First-principles data

r2SCAN+SOC run on Lu-Rh compound LuRh (space group Pm-3m), r2SCAN structure finished: specific Sharvin conductance, (001) plane = 0.422 ×10¹⁵ S/m², specific Sharvin conductance, (110) plane = 0.447 ×10¹⁵ S/m², specific Sharvin conductance, (111) plane = 0.454 ×10¹⁵ S/m²
r2SCAN with HSE06 band edges run on rutile magnesium difluoride, interstitial copper (Cu_i) (remark: a lower state may be missing; less sure for a partly filled d or f shell; an unsure finite-size correction; the host's gap may be too narrow) finished: transition level ε(+1/+2) measured from the VBM = 3.39 eV, transition level ε(+1/+2) measured down from the CBM = 6.08 eV